Calculated properties

Formula  Space group  System  Theory  Remark  Result  experiment
AlN  -  neutral V_N center in a sheet, 32-atom cell  HSE03  -  theoretical widest gap near the Fermi level 3.287 eV; theoretical gap between filled and empty levels 0.398 eV; net spin moment of the cell 1 μB; largest spin moment on one atom 0.028 μB  -
GdLi  Pm-3m, cubic  (110) slab, 5.2 Å film  PW91  doubtful  density of states within about 0.2 eV of the Fermi level 1.249 states/eV per atom; spin polarisation near the Fermi level -1.11 %  -
CdZnTe2  P3m1  (11-20) surface, 6.8 Å film  HSE06@PBE  -  ionization potential 5.94 eV  -
defect stannite ZnIn2Se4  -  -  PBEsol  -  mean electron mass 0.10 electron masses  -
CuPt-ordered InGaAs2  -  (11-20) slab, 8.3 Å film  HSEsol  -  theoretical band gap 1.66 eV  Ga0.5In0.5As (alloy): band gap 0.8 eV (polycrystal, 100 K, direct, n = 5e16 to 2.5e18 cm-3, photoconductivity)
Hf2ZrS3Se3  Cm  sheet, 3 layers  vdW-DF-C09  -  cleavage energy 0.45 J/m²  -
ScInN2  P3m1, trigonal  -  PBEsol  -  energy of formation -0.89 eV per atom  -
alpha-ThSi2-type LaSi2  I41/amd  (100) surface, 6.5 Å film  PET-OMat-S (machine-learned potential)  -  surface energy 0.95 J/m²  -